Computed values

## MoO₂I₂* + B* → MoO₂I* + BI* on Mo(321) predosed to 16.2 B per nm², 1.11 nm² cell
RPBE//rev-vdW-DF2 results
remark: the search may have missed a lower arrangement of the layer; the clean surface's value is doubtful
transition-state energy relative to that on the clean surface, both referenced to the gas phase: 3.40 eV

## a single Ti adatom at an A step (with a square microfacet) of Hf(0001)
PBEsol results
closest Hf contact distance at the base of the step: 2.78 Å
Hirshfeld local magnetic moment magnitude at the bottom of the step: 0.85 μB

## (001)Si/SiO₂ structure (model no. 2), Si atom (bonded to 1 O at 1.68 Å and 3 Si at 2.36 to 2.38 Å; 1.9 Å from the defect's centre; 2.6 Å into the Si from the interface) at a regular Si-Si bond with added Cl (charge 0; spin moment 1 μB; 1.0 Å into the Si from the interface) in a stack
PBEsol ΔSCF on HSE06 geometries results
remark: atoms' shifts narrowly missed their lab check; one small model of the interface; the mean of any spin-split line; the named bond stays whole, and another breaks; the frozen core made Si's shifts 12% too large in test molecules
Si 2p core-level shift (CLS) referenced to the same atom in the defect-free cell: 0.05 eV

## Si(100)-(2×1), with one F on each dimer atom, one impact of a neutral 50 eV Ar atom, incident along the normal, aimed at a point 0.1 Å from the highest Si atom, on a line that passes 0.59 Å from F 1.5 Å above the top and 0.10 Å from Si at the top, slab at 0 K, at the moment of the greatest force on the projectile
PBEsol on r2SCAN geometries results
remark: not checked against measurements; one trajectory, not a mean
potential energy referenced to the undisturbed surface and a distant projectile: 14.99 eV

## wurtzite GaN in P6₃mc, hexagonal, Rh_{Ga} defect, charge +1, spin 1/2, about C1 symmetry, nucleus: Ga with 4 N at 1.93 to 1.99 Å, 3.24 Å from the atom with the most spin
HSE06 results
remark: the isotropic part lacks core polarization
isotropic hf interaction constant a of ⁶⁹Ga: 28.4 MHz
anisotropic part (A∥ − a_iso)/2 of the ⁶⁹Ga hyperfine interaction: 1.94 MHz

## adsorbed N₂ on Ir(111) (cyclopentadienyl precoverage 1.9 nm⁻²), 1.61 nm² cell
r2SCAN+rVV10//rev-vdW-DF2 results
remark: the same calculation in rev-vdW-DF2 missed its lab check on clean surfaces; the layer has a lower arrangement that the search missed
adsorption energy, with more negative values meaning stronger binding: -0.77 eV

## surface step Al(C₂H₅)₃(ads) → Al(C₂H₅)₂(ads) + C₂H₅(ads) on Al/Sc-terminated Al₃Sc(111) with a preadsorbed N(CH₃)₂ coverage of 3.4 nm⁻², 1.16 nm² cell
optB88-vdW//rev-vdW-DF2 results
remark: the same calculation in rev-vdW-DF2 missed its lab check on clean surfaces' barriers; the layer rearranges into a higher form than its reference, and a lower one may exist; it binds differently on the clean surface
transition-state energy relative to that on the clean surface, both referenced to the gas phase: 1.36 eV

## gaseous ScH(NEtMe)2, name: bis(ethylmethylamido)hydridoscandium
ωB97M-V without VV10//ωB97X-D3(BJ) results
μ: 1.91 D

## reaction SiCl₄* → SiCl₃* + Cl* on Ni-terminated δ-Ni₂Si(100) (axes b < a < c) precovered with 3.8 SiCl per nm², 1.05 nm² cell
harmonic transition-state theory on RPBE//rev-vdW-DF2 results
remark: the saddle is mainly another motion than the bond's breaking
log10(k_rev/s⁻¹) at 300 °C, per site at unit coverages: -0.4

## GeH₃-SiH₃ + HF₂⁻ + NH₄⁺ reaction (aqueous, Ge-Si cleavage, SiGe cluster model), 3 further explicit waters, etchant at 1 mol/L, its parts already together, direct path with no adduct
LC-ωPBE-D3(BJ)/SMD//B3LYP-D4 results
remark: this method missed its lab check
reactant-complex free energy at 25 °C, referenced to the free reactants: 30.6 kJ/mol
ΔG_TS vs. isolated reactants (Ge–F formation + Ge–Si scission + H transfer, T = 25 °C): 172.0 kJ/mol
Gibbs free energy of the product complex relative to the separated reactants at 25 °C: 21.2 kJ/mol

## gamma-InSe, Te_{Se} defect, on the 3a site with 3 In neighbours at a mean 2.65 Å, with the pure elements as reservoirs
rev-vdW-DF2 with HSE06 band edges results
remark: not checked against measurements
formation energy with the Fermi level at midgap: 0.51 eV
equilibrium charge state for a mid-gap Fermi level: 0.00 e

## aqueous conversion of [Ru(NH3)6(H2O)]⁴⁺ (capped trigonal prismatic, singlet) to [Ru(NH3)6]⁴⁺ (octahedral, triplet), balanced by liquid water
PBE0-D3(BJ)/SMD//B3LYP-D4 with no outer waters results
remark: not checked against measurements
change in standard Gibbs free energy at 25 °C: -5.3 kJ/mol

## polar orthorhombic (Pca21) Hf0.5Zr0.5O2 with Tm on 12.5% of the cation sites and compensating vacancies on 3.12% of the O sites, stress-free, one quasi-random Hf14Zr14Tm4O62 cell
r2SCAN results
remark: not checked against measurements; 4f levels left out
calculated band-gap energy (counting any defect levels): 4.2 eV

## bare Pt(111), ordered monolayer of the carboxylic acid C11H5F17O2 (R-COOH → RCOO* + ½ H2, R = 1H,1H,2H,2H-perfluorodecyl), 3 molecules per nm², 1 per cell
optB88-vdW on rev-vdW-DF2 geometries results
remark: not checked against measurements
per-molecule reaction energy ΔE_r (from the uncoated surface and gaseous reactant, ΔE_r < 0 favorable): -1.47 eV

## clean (101̄0) surface of wurtzite ZnO, F atom (bonded to 3 Zn of the surface) of reacted MoF6 (split into F5MoO (with O from the slab, on Zn) and F (on Zn)), coverage 0.75 per nm²
r2SCAN+rVV10 results
remark: other products may be lower
shortest F–Zn bond length to the surface: 2.02 Å
maximum F–Zn bond distance to the substrate: 2.05 Å
vertical position with respect to the top non-H surface atom prior to adsorption: -0.2 Å

## polar orthorhombic (Pca21) Hf0.5Zr0.5O2 with Gd on 6.25% of the cation sites, Ti on 3.12% of the cation sites and compensating vacancies on 1.56% of the O sites, stress-free, one quasi-random Zr15Hf14Gd2TiO63 cell, single domain, axis 1 the long one and 3 along the polarization as counted from fluorite
LDA results
remark: not checked against measurements; functionals disagree widely
piezoelectric modulus e33: -1.25 C/m²

## Nb on N's site in free-standing monolayer h-BN
r2SCAN+rVV10 with spin–orbit coupling results
remark: such values missed their lab check
charge-state transition level (2+/+) referenced to the VBM: -1.68 eV
ε(+2/+1) vs. vacuum: -7.72 eV

## In-Ga-Zn oxide (amorphous, 2:3:1 metal atomic ratio), nearest metal to an H on metal at an O vacancy holding two H (charge 0)
HSE06 on r2SCAN geometries results
remark: such values missed their lab check, which had only other elements; a learned potential made the glass; some sites include a lasting rearrangement of the glass
average magnitude of C_Q = e²qQ/h for ¹¹⁵In over 5 sites where the species is In: 247 MHz
¹¹⁵In nuclear quadrupole coupling constant C_Q (absolute value, minimum over 5 indium sites): 143 MHz
unsigned quadrupolar coupling C_Q of the ¹¹⁵In nucleus, greatest value among 5 sites where the species is In: 323 MHz
standard deviation (1σ) of the magnitude of the ¹¹⁵In quadrupolar coupling constant C_Q over 5 In sites: 69 MHz

## HfZrO₄ (hafnium zirconium oxide) in Pc, monoclinic, Rh_{Hf} defect, polar orthorhombic phase, Hf and Zr in alternate (001) planes, charge 0, spin 1/2, about C1 symmetry, nucleus: O with 1 Rh at 1.98 Å, 1 Zr at 2.21 Å and 1 Hf at 2.22 Å, 1.98 Å from the atom with the most spin
r2SCAN on HSE06 geometries results
¹⁷O quadrupolar coupling constant C_Q: -5.46 MHz
integrated spin magnetization in the atom's Voronoi volume: 0.116 electrons

## alpha-Al₂O₃, Zr_{Al}–Zr_{Al} complex, charge -1, spin 1/2, about Ci symmetry, nucleus: Al with 6 O at 1.83 to 2.11 Å, 2.77 Å from the atom with the most spin, mean of 2 alike
HSE06 results
remark: the isotropic part lacks core polarization
principal ²⁷Al hyperfine coupling of smallest magnitude: 4.23 MHz
principal ²⁷Al hyperfine coupling of second-largest magnitude: 4.85 MHz
principal ²⁷Al hyperfine coupling of largest magnitude: 6.67 MHz

## wurtzite AlN, V_{Al}–Ga_{Al} complex, charge -2, spin 1/2, about Cs symmetry, nucleus: Al with 4 N at 1.86 to 1.90 Å, 1.86 Å from the atom with the most spin, mean of 2 alike
HSE06 results
²⁷Al C_Q: 3.73 MHz
quadrupolar asymmetry parameter η_Q: 0.82
integrated spin magnetization in the atom's Voronoi volume: 0.001 electrons
atomic s spin population ρ_s (PAW sphere): -0.003 electrons
l = 1 component of the spin population in the atom's PAW sphere: -0.005 electrons
d contribution to the site's PAW-sphere spin magnetisation: 0.004 electrons

## interstitial H in amorphous In-Ga-Mg oxide (In:Ga:Mg = 1:1:1), mean over sites
HSE06 results
remark: a learned potential made the glass; not checked against measurements; the RPA puts such levels lower in energy
conduction band minimum minus the (+1/-1) transition level (hydride centers only at charge -1): -0.54 eV

## In-Ga-Zn oxide (amorphous, 2:1:3 metal atomic ratio), O atom (bonded to 2 In and 2 Zn; to 1 In and 2 Zn without the defect; 3.24 Å from the defect) at an O vacancy (charge +2; the missing O was bonded to 3 In and 1 Zn; nearest metals In at 2.1 Å, In at 2.4 Å, In at 2.7 Å, Zn at 2.8 Å and Zn at 3.4 Å)
LAK on r2SCAN geometries results
remark: such values missed their lab check; a learned potential made the glass; includes a lasting rearrangement of the glass
nuclear quadrupole coupling constant C_Q of ¹⁷O: 1.73 MHz

## the reaction CH3CH2OH* → CH2CH2OH* + H* on Ru(0001) precovered with 1.9 chd per nm², 1.59 nm² cell, chd: 1,3-cyclohexadiene
harmonic transition-state theory on RPBE//rev-vdW-DF2 results
remark: any barrier to entering the layer is left out
log10 of the probability of reaction per impinging gas molecule at 300 °C, provided the layer does not block it: -15.7